First-principles data

Q: What does PET-OMAD-S (machine-learned potential) give for tetragonal Na2HCl (P4/mbm, tetragonal)?
A: The softest optical mode frequency at q = 0 (negative if unstable) is -85.70 cm⁻¹.

Task: estimate the MACE-MPA-0 (machine-learned potential) result for orthorhombic Hf2NbTi5Si8 (Pmm2, orthorhombic) (biaxially strained by +1.2% in the (010) plane).
Answer: strain energy 1.518 meV atom⁻¹ and ⟨σ∥⟩ (tension positive) 1.317 GPa